{"formula": "ordered PbS0.5Se0.5", "sg": "P4/mmm", "xc": "LDA", "atomic volume [Å3/atom]": 26.2}
{"formula": "ordered In0.5Ga0.5Sb", "sg": "P3m1", "xc": "LDA", "a-axis length [Å]": 4.435, "length of lattice vector c [Å]": 21.68}
{"formula": "CTiW", "sg": "P3m1", "xc": "PBE", "bulk modulus B0 [GPa]": 241}
{"formula": "O12SnSr4Zr3", "sg": "P4/m", "xc": "PBE0@PBE", "calculated band gap [eV]": 6.37}
{"formula": "CSi5", "sg": "Imm2", "case": "B-on-C substitution, 11.1% B", "xc": "PBEsol", "average DOS within approximately ±0.4 eV of the Fermi level [states/eV per atom]": 0.088}
{"formula": "N8TeWZn6", "sg": "Pm", "xc": "PBEsol", "density [g/cm^3]": 6.877, "average nearest-neighbor distance [Å]": 1.956, "a-axis length [Å]": 5.341, "b lattice parameter [Å]": 6.528, "length of lattice vector c [Å]": 5.650, "β (conventional cell) [deg]": 90.06}
{"formula": "Li2HCl", "sg": "R-3m", "case": "(11-20) surface, 8.3 Å film", "xc": "PBE", "remark": "doubtful: it includes the strain energy of another functional's geometry", "surface energy [J/m2]": 0.29}
{"formula": "CoFeO4", "sg": "P2/m", "xc": "PBE+D3(BJ)", "a-axis length [Å]": 4.802, "b lattice parameter [Å]": 2.810, "length of lattice vector c [Å]": 4.862, "density [g/cm^3]": 4.801, "average nearest-neighbor distance [Å]": 1.875, "β (conventional cell) [deg]": 109.5}
{"formula": "BaCaAl7Ga", "sg": "P2", "xc": "PBE", "atomic volume [Å3/atom]": 22.6}
{"formula": "MoTi", "sg": "Cmmm", "case": "(100)-oriented surface, 6.3 Å film", "xc": "LDA", "workfunction [eV]": 3.91}
{"formula": "ordered Ga0.75Al0.25As", "sg": "Amm2", "case": "Ge-on-Al substitution, 1 in 4", "xc": "PBE", "a-axis length [Å]": 4.108, "b lattice parameter [Å]": 8.152, "length of lattice vector c [Å]": 11.54, "average of the 4 shortest interatomic distances from the doping site [Å]": 2.548, "change in average atomic volume [%]": 1.126}
{"formula": "ordered InSe0.5S0.5", "sg": "P-3m1", "xc": "r²SCAN+D4", "C13 [GPa]": 11.38, "C33 [GPa]": 30.65, "C44 [GPa]": 8.59}
{"formula": "ClLiNY", "sg": "R3m", "xc": "PBE", "a-axis length [Å]": 3.555, "length of lattice vector c [Å]": 18.30, "density [g/cm^3]": 3.614, "average nearest-neighbor distance [Å]": 2.421, "shortest nearest-neighbor distance [Å]": 2.254}
{"formula": "Ga2Li2SSe3", "sg": "Cm", "case": "(010)-oriented surface, 9.8 Å film", "xc": "PBE+D3", "EA [eV]": 4.41}
{"formula": "K2O6BrCl", "sg": "R3m", "case": "neutral Cl vacancy, 70-atom cell", "xc": "r2SCAN", "average outward breathing displacement of the defect's nearest neighbours [Å]": -0.412, "displacement d_max of the most displaced host atom [Å]": 1.236}
{"formula": "CdMg4O6Zn", "sg": "P1", "xc": "PBE+D3", "remark": "doubtful: it includes the strain energy of another functional's geometry", "ΔE_mix vs. R3 CdZn5O6 and R3 CdMg5O6 [meV per atom]": -1.096}
{"formula": "MnNi2Si", "sg": "Fm-3m", "case": "(110) surface, 8.1 Å film", "xc": "PBE", "net spin moment [μB/atom]": 1.02}
{"formula": "Ge2Si3Sn", "sg": "P3m1", "case": "neutral interstitial H atom, 24-atom cell", "xc": "HSE06", "remark": "doubtful", "net μ_spin per cell [μ_B]": 0.000, "maximum local spin moment [μ_B]": 0.000}
{"formula": "In3Al2As5", "sg": "R3m", "case": "(11-20) surface, 6.3 Å film", "xc": "PBEsol", "VBM depth below vacuum [eV]": 5.11}
{"formula": "CdS", "sg": "P63/mmc", "xc": "r2SCAN", "calculated lowest direct band-gap energy E_dir [eV]": 1.226, "experiment": "CdS (hexagonal, P63mc): band gap = 2.42 eV"}
{"formula": "Fe3Li4MoP4", "sg": "Amm2", "xc": "PBEsol", "average DOS within approximately ±0.4 eV of the Fermi level [states/eV per atom]": 0.528, "electron spin polarization in an energy window around EF [%]": -31.42, "maximum local spin moment [μ_B]": 1.377}
{"formula": "HfSnGe2O8", "sg": "I-4", "case": "neutral Sn-on-Ge antisite (site 1 of 2), 24-atom cell", "xc": "PBE", "calculated largest energy gap near the Fermi level [eV]": 2.260, "calculated highest occupied to lowest unoccupied eigenvalue gap [eV]": 2.260}
{"formula": "As2CrFe", "sg": "Pmc21", "case": "(010)-oriented surface, 6.0 Å film", "xc": "PBEsol", "calculated band gap [eV]": 0.00}
{"formula": "CoMn2Ni", "sg": "P4/mmm", "case": "(110)-oriented surface, 6.1 Å film", "xc": "CHGNet 0.3.0 (machine-learned potential)", "surface energy [J/m2]": 1.29}